Simulation summary

## Sn5Ge4Si [Cm], uniaxial strain ε = +2% along [010]
revTPSS results
density of states within about 0.2 eV of the Fermi energy: 0.076 states/eV per atom
strain energy per atom: 2.503 meV per atom
uniaxial normal stress (compression negative): 1.438 GPa

## super-Cmcm InSb
DFT (PBE) results
density of states within about 0.4 eV of the Fermi energy: 0.374 states/eV per atom